DFT results

We ran G₀W₀@r2SCAN on NaCl-type barium polonide and found that its calculated least direct gap by G0W0, before the exciton is 3.19 eV. We ran G₀W₀@r2SCAN on Ge3 Se2 Te1 (P3m1) and found that its calculated least direct gap by G0W0, before the exciton is 0.81 eV. When orthorhombic calcium zirconate (gap: G0W0) is calculated with G₀W₀@r2SCAN, the calculated least direct gap by G0W0, before the exciton is 6.27 eV. When orthorhombic strontium digermanide is calculated with G₀W₀@r2SCAN, the calculated least direct gap by G0W0, before the exciton is 1.18 eV. When N8 Si5 Sr2 (Pmn2_1) is calculated with G₀W₀@r2SCAN, the calculated least direct gap by G0W0, before the exciton is 5.13 eV. When monoclinic strontium aluminate is calculated with G₀W₀@r2SCAN, the calculated least direct gap by G0W0, before the exciton is 7.47 eV. When Ruddlesden–Popper SrNd2Al2O7 is calculated with G₀W₀@r2SCAN (remark: 4f levels left out), the calculated least direct gap by G0W0, before the exciton is 6.05 eV. We ran G₀W₀@r2SCAN on bixbyite-type promethium(III) oxide (remark: 4f levels left out) and found that its calculated least direct gap by G0W0, before the exciton is 5.68 eV. We ran G₀W₀@r2SCAN on Ge1 O5 Sr3 (I4cm) and found that its calculated least direct gap by G0W0, before the exciton is 5.36 eV. We ran G₀W₀@r2SCAN on ZnTiNb2O8 (P2) and found that its calculated least direct gap by G0W0, before the exciton is 4.34 eV. We ran G₀W₀@r2SCAN on Bi1 O19 Ta7 (P-6c2) and found that its calculated least direct gap by G0W0, before the exciton is 4.84 eV. We ran G₀W₀@r2SCAN on Ge1 O5 Sn1 Sr1 (P-1) (gap: G0W0) and found that its calculated least direct gap by G0W0, before the exciton is 5.30 eV.